Calculated properties

| Formula | Symmetry | System | Functional | Remark | Result |
|---|---|---|---|---|---|
| cadmium mercury zinc telluride (CdHg<sub>3</sub>ZnTe<sub>5</sub>) | R3m, #160 | (11-20) surface, 9.1-Å-thick slab | r²SCAN | - | mean distance to the closest neighbouring atom 2.725 angstrom; film thickness measured between the outermost atomic centers 7.623 angstrom; shortest interatomic distance d<sub>min</sub> 2.602 angstrom |
| Zr<sub>5</sub>Zn<sub>4</sub>Ga intermetallic | P4/mmm, #123 | (1 1 0) surface, 8.7-Å-thick slab | PBEsol | - | mean distance to the closest neighbouring atom 2.821 angstrom; film thickness measured between the outermost atomic centers 6.811 angstrom; shortest interatomic distance d<sub>min</sub> 2.796 angstrom |
| V<sub>2</sub>Rh<sub>3</sub> intermetallic | Immm, #71 | (0 1 0) surface, 5.4-Å-thick slab | PBEsol | - | mean distance to the closest neighbouring atom 2.531 angstrom; film thickness measured between the outermost atomic centers 3.559 angstrom |
| rhodium germanide (Rh<sub>5</sub>Ge<sub>3</sub>) | Pbam, #55 | (1 0 0) surface, 10.8-Å-thick slab | r²SCAN | - | mean distance to the closest neighbouring atom 2.439 angstrom; film thickness measured between the outermost atomic centers 9.732 angstrom; shortest interatomic distance d<sub>min</sub> 2.396 angstrom |
| hafnium tantalum germanide (Hf<sub>2</sub>TaGe<sub>6</sub>) | C222, #21 | (0 0 1) surface, 6.9-Å-thick slab | r²SCAN | - | mean distance to the closest neighbouring atom 2.722 angstrom; film thickness measured between the outermost atomic centers 4.693 angstrom; shortest interatomic distance d<sub>min</sub> 2.701 angstrom |
| hafnium iron phosphide (HfFeP) | Pnma, #62 | (1 0 0) surface, 6.2-Å-thick slab | r²SCAN | - | mean distance to the closest neighbouring atom 2.300 angstrom; film thickness measured between the outermost atomic centers 5.596 angstrom; shortest interatomic distance d<sub>min</sub> 2.117 angstrom |
| tantalum molybdenum silicide (TaMo<sub>2</sub>Si<sub>6</sub>) | C2/m, #12 | (0 0 1) surface, 9.0-Å-thick slab | r²SCAN | - | mean distance to the closest neighbouring atom 2.511 angstrom; film thickness measured between the outermost atomic centers 8.035 angstrom; shortest interatomic distance d<sub>min</sub> 2.427 angstrom |
| FeNi<sub>4</sub> intermetallic | - | slab model of the (100) surface, film thickness ~7 Å, {211}-oriented with respect to the parent cubic axes, Co in place of the outermost Ni | PBEsol | - | mean distance to the closest neighbouring atom 2.388 angstrom; thickness d from the bottommost to the topmost atom 6.167 angstrom; shortest interatomic distance between a substituted site and the remainder of the film 2.359 angstrom |
| RhPt3 | R-3m | (10-10) surface, 7.9 Å film | r²SCAN | - | mean distance to the closest neighbouring atom 2.658 angstrom; film thickness measured between the outermost atomic centers 6.925 angstrom; shortest interatomic distance d<sub>min</sub> 2.606 angstrom |
| rubidium rhenium chloride (Rb<sub>2</sub>ReCl<sub>6</sub>) | Fm-3m, #225 | (1 1 1) surface, 11.5-Å-thick slab | HSE06 | not the ground state | mean distance to the closest neighbouring atom 2.616 angstrom; film thickness measured between the outermost atomic centers 8.618 angstrom; shortest interatomic distance d<sub>min</sub> 2.353 angstrom |
| Pb<sub>4</sub>SnSe<sub>2</sub>Te<sub>3</sub>(0 1 0) slab | Cm, #8 | 8.9-Å-thick slab | HSE06 | - | mean distance to the closest neighbouring atom 2.918 angstrom; film thickness measured between the outermost atomic centers 7.206 angstrom; shortest interatomic distance d<sub>min</sub> 2.748 angstrom |
| barium manganese iron arsenide (BaMnFeAs<sub>2</sub>) | I-4m2, #119 | (1 0 0) surface, 3.9-Å-thick slab | r²SCAN | - | mean distance to the closest neighbouring atom 2.576 angstrom; film thickness measured between the outermost atomic centers 4.782 angstrom; shortest interatomic distance d<sub>min</sub> 2.334 angstrom |
| Pd<sub>4</sub>Cu intermetallic | I4/mmm, #139 | (1 1 0) surface, 3.9-Å-thick slab | r²SCAN | - | mean distance to the closest neighbouring atom 2.611 angstrom; film thickness measured between the outermost atomic centers 1.942 angstrom; shortest interatomic distance d<sub>min</sub> 2.548 angstrom |
| Ti<sub>5</sub>V<sub>7</sub> intermetallic | P-3m1, #164 | (10-10) surface, 8.6-Å-thick slab | r²SCAN | - | mean distance to the closest neighbouring atom 2.459 angstrom; film thickness measured between the outermost atomic centers 6.916 angstrom; shortest interatomic distance d<sub>min</sub> 1.928 angstrom |
| barium strontium oxide (BaSrO<sub>2</sub>) | P-6m2, #187 | (11-20) surface, 5.5-Å-thick slab | r²SCAN | - | mean distance to the closest neighbouring atom 2.406 angstrom; film thickness measured between the outermost atomic centers 3.933 angstrom; shortest interatomic distance d<sub>min</sub> 2.352 angstrom |
| potassium gold iodide (K<sub>5</sub>AuI<sub>4</sub>) | I4/mmm, #139 | (0 0 1) surface, 17.3-Å-thick slab | HSE06 | - | mean distance to the closest neighbouring atom 3.513 angstrom; film thickness measured between the outermost atomic centers 14.21 angstrom; shortest interatomic distance d<sub>min</sub> 3.496 angstrom |
| calcium nitride (Ca<sub>3</sub>N<sub>2</sub>) | C2/m, #12 | (1 0 0) surface, 12.1-Å-thick slab | HSE06 | - | mean distance to the closest neighbouring atom 2.377 angstrom; film thickness measured between the outermost atomic centers 11.10 angstrom; shortest interatomic distance d<sub>min</sub> 2.305 angstrom |
| Y<sub>2</sub>FeCo<sub>3</sub> intermetallic | P6<sub>3</sub>/mmc, #194 | (10-10) surface, 8.8-Å-thick slab | PBEsol | - | mean distance to the closest neighbouring atom 2.506 angstrom; film thickness measured between the outermost atomic centers 7.654 angstrom; shortest interatomic distance d<sub>min</sub> 2.306 angstrom |
| cubic CaZrF6 | Fm-3m | (110) surface, 12.0 Å film | HSE06 | - | mean distance to the closest neighbouring atom 2.031 angstrom; film thickness measured between the outermost atomic centers 12.00 angstrom; shortest interatomic distance d<sub>min</sub> 1.907 angstrom |
| Hf3Ti2In | - | (010) film, about 13 Å thick ({110} on the underlying tetragonal axes), with Al for the outermost Ti | PBEsol | - | mean distance to the closest neighbouring atom 2.967 angstrom; thickness d from the bottommost to the topmost atom 11.08 angstrom; shortest interatomic distance between a substituted site and the remainder of the film 2.977 angstrom |
| CaAg<sub>3</sub>Ga<sub>3</sub> intermetallic | P2<sub>1</sub>/m, #11 | (0 1 0) surface, 10.9-Å-thick slab | PBEsol | - | mean distance to the closest neighbouring atom 2.670 angstrom; film thickness measured between the outermost atomic centers 9.260 angstrom; shortest interatomic distance d<sub>min</sub> 2.543 angstrom |
| HfW2O8 | P-3m1 | sheet, 1 layer | HSE06+D3 | - | mean distance to the closest neighbouring atom 1.788 angstrom; thickness d from the bottommost to the topmost atom 6.954 angstrom; unit-cell parameter a 5.864 angstrom |
| Hf2Zr2N3 | C2/m | (110) surface, 9.2 Å film | r²SCAN | - | mean distance to the closest neighbouring atom 2.178 angstrom; film thickness measured between the outermost atomic centers 8.264 angstrom; shortest interatomic distance d<sub>min</sub> 2.079 angstrom |
| cadmium zinc telluride (Cd<sub>4</sub>ZnTe<sub>5</sub>) | I-4, #82 | (1 0 0) surface, 5.1-Å-thick slab | HSE06 | - | mean distance to the closest neighbouring atom 2.689 angstrom; film thickness measured between the outermost atomic centers 4.150 angstrom; shortest interatomic distance d<sub>min</sub> 2.658 angstrom |
| Fe<sub>5</sub>Ni intermetallic | C2/m, #12 | (0 1 0) surface, 3.6-Å-thick slab | PBEsol | not the ground state | mean distance to the closest neighbouring atom 2.407 angstrom; film thickness measured between the outermost atomic centers 2.405 angstrom; shortest interatomic distance d<sub>min</sub> 2.403 angstrom |
| Mo<sub>2</sub>AsS<sub>2</sub>(0 1 0) slab | P2<sub>1</sub>/m, #11 | 7.9-Å-thick slab | r²SCAN | - | mean distance to the closest neighbouring atom 2.356 angstrom; film thickness measured between the outermost atomic centers 7.372 angstrom; shortest interatomic distance d<sub>min</sub> 2.269 angstrom |
| potassium lithium fluoride (KLi<sub>2</sub>F<sub>3</sub>) | I4/mmm, #139 | (1 0 0) surface, 7.5-Å-thick slab | HSE06 | - | mean distance to the closest neighbouring atom 1.997 angstrom; film thickness measured between the outermost atomic centers 5.828 angstrom; shortest interatomic distance d<sub>min</sub> 1.803 angstrom |
| Nb8Ge | Fmmm | (110) surface, 8.3 Å film | r²SCAN | - | mean distance to the closest neighbouring atom 2.660 angstrom; film thickness measured between the outermost atomic centers 7.125 angstrom; shortest interatomic distance d<sub>min</sub> 2.557 angstrom |
| Ti3In3Al2 | - | (10-10) film, about 13 Å thick (on the ordered crystal's own axes), with Ga for the outermost Al | PBEsol | - | mean distance to the closest neighbouring atom 2.740 angstrom; thickness d from the bottommost to the topmost atom 11.04 angstrom; shortest interatomic distance between a substituted site and the remainder of the film 2.599 angstrom |
| SnGeS<sub>2</sub>Se<sub>2</sub> | P2<sub>1</sub>/m, #11 | 2D form, number of layers: 4 | r²SCAN+rVV10 | - | mean distance to the closest neighbouring atom 2.509 angstrom; thickness d from the bottommost to the topmost atom 21.15 angstrom; average interlayer distance d 6.045 angstrom |
| yttrium rhodium arsenide (YRh<sub>2</sub>As<sub>2</sub>) | P4/nmm, #129 | (1 0 0) surface, 4.2-Å-thick slab | r²SCAN | - | mean distance to the closest neighbouring atom 2.510 angstrom; film thickness measured between the outermost atomic centers 2.657 angstrom; shortest interatomic distance d<sub>min</sub> 2.419 angstrom |
| HfZrAg<sub>2</sub> intermetallic | - | slab model of the (110) surface, ca. 7 Å thick, outermost zirconium exchanged for titanium | PBEsol | - | mean distance to the closest neighbouring atom 2.797 angstrom; thickness d from the bottommost to the topmost atom 4.892 angstrom; shortest interatomic distance between a substituted site and the remainder of the film 2.726 angstrom |